DFT results

* Zr2RuHg in P4/mmm, #123: HSE06 hybrid DFT volume 19.3 Å³ per atom
* Ta2MoPt in Fm-3m: DFT (PBEsol) volume 16.4 Å³ per atom
* CuAgCdSnSTe3 in P1, #1: r2SCAN meta-GGA volume 29.5 Å³ per atom
* ScYPtGa in Amm2, #38: WC volume 20.5 Å³ per atom
* Ga4SeSTe4 in P1: r2SCAN meta-GGA volume 29.9 Å³ per atom
* TaRu2Ge in Fm-3m: r2SCAN meta-GGA volume 14.6 Å³ per atom
* Al6NP5 in Pmm2, #25: DFT-LDA volume 18.0 Å³ per atom
* Sc2AlIn in Fm-3m, #225: HISS volume 20.7 Å³ per atom